NiCu8 (space group #139), (001) surface plane, d_slab = 3.6 Å / r2SCAN / average DOS within approximately ±0.2 eV of the Fermi level 0.457 states/eV per atom
Ti4Rh5Al (space group #123), (110) surface plane, d_slab = 8.2 Å / r2SCAN / average DOS within approximately ±0.2 eV of the Fermi level 0.830 states/eV per atom